Simulation summary

trigonal HfTa5C6 (space group P-3m1), neutral Ta-on-Hf antisite (Ta_Hf), calculated in a cell of 48 atoms | HSE06 | electronic DOS in a window of about ±0.4 eV centered on the Fermi energy: 0.251 states/eV per atom
cubic HfRhNiSn (space group F-43m), neutral Hf-on-Ni antisite (Hf_Ni), calculated in a cell of 32 atoms | HSE06 | electronic DOS in a window of about ±0.4 eV centered on the Fermi energy: 0.425 states/eV per atom
monoclinic Si5C (space group P2/m), neutral Si vacancy defect (Vac_Si) (site 5 of 5), calculated in a cell of 48 atoms | LDA | electronic DOS in a window of about ±0.4 eV centered on the Fermi energy: 0.145 states/eV per atom
hexagonal Ca3Sn (space group P63/mmc), neutral Sn vacancy defect (Vac_Sn), calculated in a cell of 24 atoms | r²SCAN | electronic DOS in a window of about ±0.4 eV centered on the Fermi energy: 0.615 states/eV per atom
tetragonal MgSc2InN (space group P4/mmm), neutral Mg-on-Sc antisite (Mg_Sc), calculated in a cell of 30 atoms | r²SCAN | electronic DOS in a window of about ±0.4 eV centered on the Fermi energy: 0.249 states/eV per atom
Ti6PtSn2 (space group P-62m), neutral Ti interstitial, 27-atom cell | SCAN | electronic DOS in a window of about ±0.4 eV centered on the Fermi energy: 0.982 states/eV per atom
tetragonal Mg2YAu2 (space group I4/mmm) | optB88-vdW | electronic DOS in a window of about ±0.4 eV centered on the Fermi energy: 0.526 states/eV per atom
Pt2Si3 (space group P63/mmc), Rh substituting for Pt, 25% Rh | HSE06 | electronic DOS in a window of about ±0.4 eV centered on the Fermi energy: 0.222 states/eV per atom